DFT results

Cs2VSbSeS4 in Pnma, #62 by an optimally tuned hybrid (PBE-based, with a spin-orbit correction) → calculated excess of the least direct gap over the band gap, by the optimally tuned hybrid 0.00 eV
AuB6N4 in P-3, #147, (0001)-oriented surface by r²SCAN → surface energy 0.06 J/m2
Ni2Pd4AgAu3 in C2/m, #12 by r²SCAN+rVV10 (remark: the magnetic order is undecided) → largest atomic moment 1.16 μB, magnetisation 0.23 T, size of the spin polarisation at Fermi level 41 %, lead of parallel spins over the best other order 1 meV per magnetic atom
Ca4O2(CO4) in P-3, #147 by r²SCAN → net magnetic moment 0.00 μB/atom